Simulation summary

When V₂SnPt₂S₁₀ (Cm) is calculated with HSE06+D3(BJ), the calculated bandgap energy is 0.00 eV.
When Rb₄Te₃Se (Pm) is calculated with rMS-RPBEl, the average electron effective mass is 1.00 m₀.
We ran MACE-MPA-0 (machine-learned potential) on zinc-blende MgTe and found that its longitudinal wave velocity of the polycrystalline aggregate is 3.736 km s⁻¹, its transverse sound velocity v_t of the polycrystalline aggregate is 1.772 km s⁻¹ and its Debye temperature derived from elastic moduli is 183.0 K.
When Hg₃Zn₂S₅ (I4̄m2) (+1% [001] uniaxial strain) is calculated with GGA-PBEsol, the strain energy E_s is 0.262 meV/atom and the tension-positive uniaxial stress is 0.371 GPa.